| formula | space group | functional | result |
|---|---|---|---|
| cubic Rb2InMoF6 | Fm-3m | r2SCAN+U | distance between the nearest molybdenum and fluorine atoms 2.06 Å; distance between the nearest indium and fluorine atoms 2.55 Å; distance between the nearest rubidium and fluorine atoms 3.27 Å |
| tetragonal Dy7Co4InGe12 | P4/m | r²SCAN | real part of the dielectric constant at a wavelength of 633 nm 6.8; imaginary relative permittivity (2nk) at 633 nm 22 |
| cubic Cs2WBr6 | Fm-3m | r2SCAN+U+rVV10 | CBM effective mass 7.20 m0 |
| monoclinic Mg2CuAgAs2 | Pm | HSE06 | calculated band gap E_g 0.00 eV |
| tetragonal Tl3Mg2F7 | I4/mmm | r²SCAN | electric field gradient V_zz at Mg -0.31 ×10²¹ V/m²; (V_xx − V_yy)/V_zz at the Mg site 0.00; Mg quadrupolar coupling constant C_Q (absolute value) 1.50 MHz; highest pure quadrupole resonance frequency of magnesium 0.449 MHz |
| rhombohedral ScV6Sn4 | R-3m | r²SCAN | bare plasma frequency ω_pl 2.30 eV; square root of the mean-square Fermi velocity 2.84 ×10⁵ m/s; interconnect figure of merit ρλ 28.2 ×10⁻¹⁶ Ω m²; plasma frequency along the direction where it is lowest 1.71 eV; largest principal value of ω_p 2.54 eV; ρλ product along the best axis 23.8 ×10⁻¹⁶ Ω m² |
| IrCu2Zn | P4/mmm | r²SCAN | average Bader volume of Ir 17.9 Å3; average Bader volume of Cu 11.0 Å3; average Bader volume of Zn 10.5 Å3 |
| rhombohedral YAc3O6 | R-3 | r²SCAN | distance to the convex hull 23 meV per atom; cohesive energy 6.82 eV/atom; mass per unit volume 7.54 g/cm^3; SOC-corrected formation energy -3.650 eV/atom |
| BaSrCdBiAs | Cmc21 | r2SCAN+rVV10 | electron effective mass for density of states calculations 0.12 m0; N_C (300 K) 1e+18 cm⁻³; energy separation between the two lowest conduction bands 0.79 eV; effective mass of a hole (m*_h) 0.36 m0; m_h* (DOS) 0.54 m0; N_v at 300 K 9.9e+18 cm⁻³ |
| tetragonal Sc2CoNi | P4/mmm | r²SCAN | unscreened intraband plasma energy 5.39 eV; smallest principal Drude plasma energy ħω_p 4.95 eV; lowest plasmon frequency 13.61 eV; opaque-surface solar absorptance α_sol 47 %; visible light transmittance of a 10 nm film 36 %; hyperbolic window width 0.00 eV |
| hexagonal CaRh3ZnSi | P-6m2 | r²SCAN | PDOS(E_F) of calcium 3d orbitals per eV per atom of Ca 0.17; PDOS(E_F) of rhodium 4d orbitals per eV per atom of Rh 0.49; PDOS(E_F) of zinc 3d orbitals per eV per atom of Zn 0.017; PDOS(E_F) of silicon 3p orbitals per eV per atom of Si 0.29 |
| orthorhombic LaY5Rh6 | Immm | r²SCAN | reflectance at 450 nm 38 %; reflectance at 550 nm 40 %; reflectance at 633 nm 52 %; reflectance at 650 nm 54 % |
| BaBe2N2 | I4/mcm | r²SCAN | energy separation ΔE to the next valence band 0.04 eV |
| monoclinic Na3Ga3VO8 | C2/m | HSE06 | largest absolute integrated magnetization in any V atomic sphere 0.79 μB |
| cubic Rb2NaVCl6 | Fm-3m | r2SCAN+U+rVV10 shifted to the HSE06 gap | static refractive index n(0) 1.71; ε_∞ 2.93; index of refraction at 589 nm 1.74; V_d 28; E_onset (direct absorption, α = 1/μm) 3.12 eV; calculated absorption edge offset above E_g 0.22 eV |
| hexagonal Sc3RhPd2Sn3 | P-62m | r²SCAN | real part of the dielectric constant at a wavelength of 633 nm 13; imaginary relative permittivity (2nk) at 633 nm 27 |
| triclinic KPbO2 | P-1 | r²SCAN | distance to the convex hull 0.0 meV per atom; cohesive energy 3.71 eV/atom; mass per unit volume 6.51 g/cm^3; SOC-corrected formation energy -1.313 eV/atom |
| monoclinic BaZnMnF7 | P21/c | r2SCAN+U | electron effective mass for density of states calculations 9.3 m0; N_C (300 K) 7.1e+20 cm⁻³; ΔE to next CB (same spin) 0.00 eV; E_CBM(opposite spin) − E_CBM 2.17 eV; effective mass of a hole (m*_h) 6.4 m0; m_h* (DOS) 5.9 m0 |
| La2TiRh4Sb3 | P-4m2 | r²SCAN | distance between the nearest rhodium and antimony atoms 2.60 Å; distance between the nearest titanium and rhodium atoms 2.60 Å; distance between the nearest lanthanum and antimony atoms 3.36 Å |
| hexagonal Rh2Zn4GeSi | P-6m2 | r²SCAN | Ge 4p electron count per atom (filled states) 3.3; DOS-weighted average of E − E_F over occupied Ge 4p states -3.98 eV; Si 3p electron count per atom (filled states) 3.3; DOS-weighted average of E − E_F over occupied Si 3p states -3.96 eV |
| orthorhombic Hf4CuSi3 | Pmm2 | r²SCAN | ρλ figure of merit along the worst transport axis 30.8 ×10⁻¹⁶ Ω m² |
| SrAg2Ga2 | I4/mmm | r²SCAN | distance between the nearest silver and gallium atoms 2.64 Å; distance between the nearest strontium and silver atoms 3.43 Å |
| orthorhombic TiRhSi | Pnma | r²SCAN | V/N 14.3 Å³/atom |
| hexagonal YHAt2 | P63/mmc | HSE06 | calculated minimum direct band gap 3.45 eV; calculated band-gap energy (incl. SOC) 2.37 eV; calculated E_g^dir (with SOC) 2.64 eV |
| monoclinic Sr2Pt2Al3 | C2/m | r²SCAN | V/N 22.2 Å³/atom |
| hexagonal La2NiPdAs2 | P-6m2 | r²SCAN | electronic density of states at the Fermi level N(E_F) 0.22 per eV per atom |
| cubic Ti3Zn2N | P4132 | r²SCAN | volume dependence of the magnetic moment, ∂ln m/∂ln V 2.35; bulk modulus B 156 GPa |
| orthorhombic Na3TaSe2S2 | Fmm2 | r2SCAN+rVV10 | electron effective mass for density of states calculations 2.3 m0; N_C (300 K) 8.8e+19 cm⁻³; energy separation between the two lowest conduction bands 0.02 eV; effective mass of a hole (m*_h) 0.81 m0; m_h* (DOS) 0.85 m0; N_v at 300 K 2e+19 cm⁻³ |
| Fe3Al2Ge3 | P-1 | r²SCAN | C45 -5.8 GPa; C46 8.5 GPa; C56 -6.9 GPa |
| monoclinic Pd8Cu2Bi | C2/m | r²SCAN | Bi quadrupolar coupling constant C_Q (absolute value) 148 MHz; highest pure quadrupole resonance frequency of bismuth 23.8 MHz |
| monoclinic Rb2PaF7 | C2/c | r²SCAN | C44 14.4 GPa; C55 24.0 GPa; C66 4.8 GPa; C15 -8.0 GPa; C25 3.6 GPa; C35 -7.3 GPa |
| tetragonal Tl2Ra3O6 | I4/mmm | r²SCAN | calculated band-gap energy (incl. SOC) 0.00 eV |